Crystal, Symmetry, Theory, Result
La4Ni2Rh, Fdd2, r2SCAN, Drude plasma frequency 2.2 eV; r.m.s. band velocity at the Fermi level 0.22 ×10⁶ m/s; electronic density of states N(E_F) for both spin directions 0.97 per eV per atom; dimensionless electron–phonon coupling (EPC) strength λ 1.39; transport e-ph coupling strength (λ_tr) 1.34; phonon energy at which the cumulative transport electron-phonon coupling reaches half its total 6.9 meV
Nb₂CAs MAX phase, -, r2SCAN, Drude plasma frequency 5.1 eV; r.m.s. band velocity at the Fermi level 0.66 ×10⁶ m/s; logarithmic average phonon frequency ω_log 27 meV; α²F(ω)/ω-weighted RMS phonon energy 35 meV; λ⟨ω²⟩ 540 meV²; phonon energy at which the cumulative electron-phonon coupling λ(ω) reaches half its total 24 meV
MnCoAl₂, P4/mmm, PBEsol, spin-resolved plasma frequency (majority channel) 3.1 eV; majority-spin DOS at E_F 0.24 per eV per atom; majority-spin electron–phonon coupling constant λ 0.17; electron–phonon transport coupling constant λ_tr for majority-spin carriers 0.15; minority-spin plasma energy 2.8 eV; minority-spin density of states at the Fermi level 0.22 per eV per atom
Y2RhSi3, P63/mmc, r2SCAN, Drude plasma frequency 2.9 eV; r.m.s. band velocity at the Fermi level 0.48 ×10⁶ m/s; electronic density of states N(E_F) for both spin directions 0.26 per eV per atom; dimensionless electron–phonon coupling (EPC) strength λ 0.26; transport e-ph coupling strength (λ_tr) 0.26; phonon energy at which the cumulative transport electron-phonon coupling reaches half its total 20 meV
TaW₇, P4/mmm, r2SCAN, Drude plasma frequency in the a direction 6.3 eV; Drude plasma energy ħω_p in the c direction 6.2 eV
LaRh₂Zn₄, P4₂/mnm, r2SCAN, Drude plasma frequency 4.8 eV; r.m.s. band velocity at the Fermi level 0.65 ×10⁶ m/s; electronic density of states N(E_F) for both spin directions 0.34 per eV per atom; dimensionless electron–phonon coupling (EPC) strength λ 0.39; transport e-ph coupling strength (λ_tr) 0.39; phonon energy at which the cumulative transport electron-phonon coupling reaches half its total 9.5 meV
La5PtSe4, I4/mmm, PBEsol+SOC, Drude plasma frequency in the a direction 3.4 eV; Drude plasma energy ħω_p in the c direction 2.3 eV
Ba2Sb, I4/mmm, r2SCAN, Drude plasma frequency 1.9 eV; r.m.s. band velocity at the Fermi level 0.38 ×10⁶ m/s; logarithmic average phonon frequency ω_log 6.2 meV; α²F(ω)/ω-weighted RMS phonon energy 7.1 meV; λ⟨ω²⟩ 18 meV²; phonon energy at which the cumulative electron-phonon coupling λ(ω) reaches half its total 5.4 meV
Sr₂Au₃ZnGe₄, P4̄m2, PBEsol+SOC, Drude plasma frequency 4.4 eV; r.m.s. band velocity at the Fermi level 0.65 ×10⁶ m/s; electronic density of states N(E_F) for both spin directions 0.37 per eV per atom; dimensionless electron–phonon coupling (EPC) strength λ 0.59; transport e-ph coupling strength (λ_tr) 0.56; phonon energy at which the cumulative transport electron-phonon coupling reaches half its total 8.7 meV
Ho₂CdGe₂, P4/mbm, r2SCAN, Drude plasma frequency 3.0 eV; r.m.s. band velocity at the Fermi level 0.53 ×10⁶ m/s; electronic density of states N(E_F) for both spin directions 0.27 per eV per atom; dimensionless electron–phonon coupling (EPC) strength λ 0.28; transport e-ph coupling strength (λ_tr) 0.31; phonon energy at which the cumulative transport electron-phonon coupling reaches half its total 13 meV
LaHf2Ir2, I4/mmm, PBEsol+SOC, Drude plasma frequency in the a direction 3.7 eV; Drude plasma energy ħω_p in the c direction 2.9 eV
Ti3GaN, Cmcm, r2SCAN, Drude plasma frequency in the a direction 5.2 eV; plasma frequency along the b axis 1.9 eV; Drude plasma energy ħω_p in the c direction 3.3 eV
Nb₄GaC₂, R3̄m, r2SCAN, Drude plasma frequency 4.4 eV; r.m.s. band velocity at the Fermi level 0.49 ×10⁶ m/s; logarithmic average phonon frequency ω_log 21 meV; α²F(ω)/ω-weighted RMS phonon energy 32 meV; λ⟨ω²⟩ 480 meV²; phonon energy at which the cumulative electron-phonon coupling λ(ω) reaches half its total 22 meV
Nb₅Ge, Cmmm, r2SCAN, Drude plasma frequency in the a direction 3.2 eV; plasma frequency along the b axis 3.5 eV; Drude plasma energy ħω_p in the c direction 4.4 eV
ordered Hf₀.₂₅Ti₀.₇₅N, Cmmm, PBEsol+SOC, Drude plasma frequency 7.1 eV; r.m.s. band velocity at the Fermi level 0.69 ×10⁶ m/s; logarithmic average phonon frequency ω_log 32 meV; α²F(ω)/ω-weighted RMS phonon energy 40 meV; λ⟨ω²⟩ 1200 meV²; phonon energy at which the cumulative electron-phonon coupling λ(ω) reaches half its total 29 meV
CaRhSn₂, Cmcm, PBEsol+SOC, Drude plasma frequency 4.0 eV; r.m.s. band velocity at the Fermi level 0.60 ×10⁶ m/s; electronic density of states N(E_F) for both spin directions 0.38 per eV per atom; dimensionless electron–phonon coupling (EPC) strength λ 0.28; transport e-ph coupling strength (λ_tr) 0.28; phonon energy at which the cumulative transport electron-phonon coupling reaches half its total 13 meV
PdSb2, Pa-3, r2SCAN, Drude plasma frequency 2.9 eV; r.m.s. band velocity at the Fermi level 0.51 ×10⁶ m/s; logarithmic average phonon frequency ω_log 11 meV; α²F(ω)/ω-weighted RMS phonon energy 14 meV; λ⟨ω²⟩ 61 meV²; phonon energy at which the cumulative electron-phonon coupling λ(ω) reaches half its total 13 meV
Y4CN, Imma, r2SCAN, Drude plasma frequency 2.6 eV; r.m.s. band velocity at the Fermi level 0.31 ×10⁶ m/s; electronic density of states N(E_F) for both spin directions 0.58 per eV per atom; dimensionless electron–phonon coupling (EPC) strength λ 0.30; transport e-ph coupling strength (λ_tr) 0.33; phonon energy at which the cumulative transport electron-phonon coupling reaches half its total 20 meV
BiCu₃Se₄, I4̄2m, r2SCAN, Drude plasma frequency 2.6 eV; r.m.s. band velocity at the Fermi level 0.34 ×10⁶ m/s; electronic density of states N(E_F) for both spin directions 0.54 per eV per atom; dimensionless electron–phonon coupling (EPC) strength λ 0.40; transport e-ph coupling strength (λ_tr) 0.40; phonon energy at which the cumulative transport electron-phonon coupling reaches half its total 7.8 meV
SmPtAs, P6₃/mmc, r2SCAN, Drude plasma frequency in the a direction 2.6 eV; Drude plasma energy ħω_p in the c direction 2.6 eV
CaRhIn4, Pmma, r2SCAN, Drude plasma frequency 3.7 eV; r.m.s. band velocity at the Fermi level 0.78 ×10⁶ m/s; electronic density of states N(E_F) for both spin directions 0.20 per eV per atom; dimensionless electron–phonon coupling (EPC) strength λ 0.21; transport e-ph coupling strength (λ_tr) 0.21; phonon energy at which the cumulative transport electron-phonon coupling reaches half its total 11 meV
LaPtAuGa₂, P4/nmm, r2SCAN, Drude plasma frequency in the a direction 5.2 eV; Drude plasma energy ħω_p in the c direction 2.7 eV
ZrMoSi, Pnma, r2SCAN, Drude plasma frequency in the a direction 3.3 eV; plasma frequency along the b axis 2.6 eV; Drude plasma energy ħω_p in the c direction 3.0 eV
niobium indium carbide MAX phase, P6₃/mmc, r2SCAN, Drude plasma frequency in the a direction 4.7 eV; Drude plasma energy ħω_p in the c direction 3.2 eV
ScPdSi, Pnma, r2SCAN, Drude plasma frequency in the a direction 2.5 eV; plasma frequency along the b axis 4.3 eV; Drude plasma energy ħω_p in the c direction 2.4 eV
Sm₃Rh₂, R3̄, r2SCAN, Drude plasma frequency in the a direction 1.9 eV; Drude plasma energy ħω_p in the c direction 2.0 eV
ZrNb₂C₂, Immm, r2SCAN, Drude plasma frequency 4.1 eV; r.m.s. band velocity at the Fermi level 0.56 ×10⁶ m/s; logarithmic average phonon frequency ω_log 31 meV; α²F(ω)/ω-weighted RMS phonon energy 44 meV; λ⟨ω²⟩ 560 meV²; phonon energy at which the cumulative electron-phonon coupling λ(ω) reaches half its total 27 meV
ThPt, Cmcm, PBEsol+SOC, Drude plasma frequency in the a direction 4.9 eV; plasma frequency along the b axis 4.4 eV; Drude plasma energy ħω_p in the c direction 4.5 eV
In₄Sb₃Se, I4̄2m, PBEsol+SOC, Drude plasma frequency 2.9 eV; r.m.s. band velocity at the Fermi level 0.66 ×10⁶ m/s; electronic density of states N(E_F) for both spin directions 0.26 per eV per atom; dimensionless electron–phonon coupling (EPC) strength λ 0.38; transport e-ph coupling strength (λ_tr) 0.38; phonon energy at which the cumulative transport electron-phonon coupling reaches half its total 4.9 meV
LaAu₃In₄, P4/mmm, r2SCAN, Drude plasma frequency 5.4 eV; r.m.s. band velocity at the Fermi level 0.79 ×10⁶ m/s; electronic density of states N(E_F) for both spin directions 0.43 per eV per atom; dimensionless electron–phonon coupling (EPC) strength λ 0.57; transport e-ph coupling strength (λ_tr) 0.54; phonon energy at which the cumulative transport electron-phonon coupling reaches half its total 7.2 meV
ordered SrPd₂Ga₁.₅Al₀.₅, P4̄m2, r2SCAN, Drude plasma frequency 4.9 eV; r.m.s. band velocity at the Fermi level 0.61 ×10⁶ m/s; electronic density of states N(E_F) for both spin directions 0.50 per eV per atom; dimensionless electron–phonon coupling (EPC) strength λ 0.58; transport e-ph coupling strength (λ_tr) 0.60; phonon energy at which the cumulative transport electron-phonon coupling reaches half its total 8.1 meV
ZrMoN, P4/nmm, r2SCAN, Drude plasma frequency in the a direction 5.2 eV; Drude plasma energy ħω_p in the c direction 4.7 eV